{"compound": "Cu2Al3", "space_group": "P-3m1", "system": "interstitial N next to a vacancy of Al, vacancy on the 1a Al site", "method": "r2SCAN + defect scattering theory", "remark": "not checked against measurements; only metastable, as the same atoms are lower as a pair", "direction-averaged residual resistivity per atomic percent in the dilute limit [μΩ cm per at.%]": 36.0, "Δρ_0,a/c in the dilute limit [μΩ cm per at.%]": 32.2, "specific residual resistivity along the c axis (dilute limit) [μΩ cm per at.%]": 43.4}
{"compound": "Al", "space_group": "Fm-3m, cubic", "system": "(N_i–V_Al) defect complex", "method": "PBEsol + defect scattering theory", "dilute-limit defect resistivity per at.% [μΩ cm per at.%]": 4.88}
{"compound": "cobalt silicide CoSi2", "space_group": "Fm-3m, cubic", "system": "vanadium at an interstitial site next to a Co vacancy, in a hole beside the vacant site", "method": "RPBE + defect scattering theory", "remark": "not checked against measurements", "dilute-limit defect resistivity per at.% [μΩ cm per at.%]": 20.6}